crystal  space group  system  functional  calculated Eg [eV]
MgS₇SeZn₇  P3m1  same cell size and shape as CdZn₇S₇Se  HSE06  2.87
CaLi₂S₆Y₃  C2/m  -  r2SCAN  0.00
Hg₃S₅Zn₂  R3m  -  HSE06  1.01
C₆Cl₂N₂S₄  P2₁/c  under 6 GPa  GAM  0.43
BaSn2O3  C2/c  at 2 GPa  DD-RSH-CAM  1.92
GaIn₅Se₆  Cm  -  optPBE-vdW  0.45
high-temperature La₂O₆W  -  (001) plane strained biaxially by -2.25%  HSE06  4.37
BiSbU  P4/nmm  (001) plane strained biaxially by +2.4%  PBEsol  0.00
C₅TaV₄  I4/m  -  HISS  0.00
Mo₄Ru₃  I4/mmm  -  HSE06  0.00
Ga₃InSe₂Te₂  Cm  uniaxially strained by -2% along [010]  HSE06+D3  1.14
Ga₂Ru₂Sr  I4/mmm  -  LDA  0.00
Ge₃P₄  P4̄3m  -  LDA  0.00
Ag₂HfO₆S  Fm3̄m  under 10 GPa  PBEsol  2.06
Cu₃O₅Sr₂  Cmmm  (010) plane strained biaxially by -2%  BLYP  0.00
BaO₅Sr₄  I4/m  -  AM05  2.52